| Compound | Symmetry | Case | Functional | S (300 K, doping 1e+18 cm⁻³) [μV K⁻¹] | S (300 K, doping 1e+19 cm⁻³) [μV K⁻¹] | S (300 K, doping 1e+20 cm⁻³) [μV K⁻¹] |
|---|---|---|---|---|---|---|
| Cd3TeO6 | R-3 | electrons | HSE06 + spin-orbit coupling | -320 | -141 | -38 |